Computed values

[GGA-PBEsol] F4GaK [I-4m2]: c13 = 15.02 GPa, c33 = 32.86 GPa, c44 = 13.72 GPa
[GGA-PBEsol] CsTlP2S6 [Imm2], +2.4% biaxial strain in the (100) plane, other dimensions held: ⟨dNN⟩ = 2.297 Å, distance from sulfur to the closest atom in its first coordination shell = 1.981 Å, longest S bond length in the first coordination shell = 2.152 Å
[LDA] CuAu-ordered AlAs2Ga [P-4m2], -1% strain applied along the [001] axis: ΔE vs. the undeformed cell = 0.556 meV/atom, σ_uniaxial (tensile > 0) = -0.764 GPa
[GGA-PBE] Cu2FeS4Sn [Fmm2], ε_biax = -1.5% in the (001) plane: longest Fe bond length in the first coordination shell = 2.281 Å, ε⊥ (normal to the (001) plane) = 1.901 %
[GGA-PBE] MoS2Se2W, 2D sheet, both in-plane lattice constants changed by +3.2%: ΔE vs. the undeformed cell = 27.84 meV/atom, mean in-plane 2D stress (positive = tensile) = 4.285 N/m
[GGA-PBEsol] CdMg2S4Zn [C2/m]: formation enthalpy = -0.99 eV atom⁻¹
[GGA-PBEsol] Se4SiSn [C2]: mean radius of the first coordination shell around the selenium site = 2.346 Å
[GFN1-xTB (tight binding)] CoNiSi4 [P4/mmm], ε_biax = -3% in the (001) plane: lowest zone-center optical phonon frequency (negative if imaginary) = 73.54 cm-1
[PET-OMat-S (machine-learned potential)] GaB2N2P [P3m1], at 10 GPa: lowest zone-center optical phonon frequency (negative if imaginary) = 115.3 cm-1
[vdW-DF-cx] CoFe2MnNi8 [P4mm]: total magnetic moment per atom = 1.26 μB per atom
[GGA-PBE] Nb3Si [Pm-3m] (remark: without LO-TO splitting): highest phonon wavenumber at q = 0 (without LO–TO splitting) = 280 cm-1
[r²SCAN] AlLaO3 [I4/mcm], +3% shear deformation between [110] and [001]: calculated bandgap energy = 4.21 eV [experiment: unstrained AlLaO3 (perovskite, R-3c): band gap 5.6 eV]